C (Fd-3m), Si on C's site next to a vacancy of C, charge +1, spin 1/2, about C2h symmetry, nucleus: C with 4 C at 1.52 to 1.55 Å, 1.52 Å from the atom with the most spin, mean of 4 alike by DFT-HSE06 → ¹³C hyperfine A-tensor eigenvalue closest to zero -0.75 MHz, intermediate-magnitude principal value of the ¹³C hyperfine tensor -6.97 MHz, largest-magnitude principal component of the carbon-13 HFC tensor -7.31 MHz, part of the ¹³C hyperfine constant a_iso due to core-electron spin polarization -1.21 MHz
4H-SiC (P63mc), Mg on Si's site next to interstitial O, 4H polytype, charge +1, spin 1/2, on the quasi-cubic site of Si, about C1 symmetry, nucleus: C with 4 Si at 1.87 to 1.90 Å, 2.85 Å from the atom with the most spin by DFT-HSE06 → ¹³C hyperfine A-tensor eigenvalue closest to zero 6.70 MHz, intermediate-magnitude principal value of the ¹³C hyperfine tensor 6.86 MHz, largest-magnitude principal component of the carbon-13 HFC tensor 29.1 MHz, part of the ¹³C hyperfine constant a_iso due to core-electron spin polarization -8.07 MHz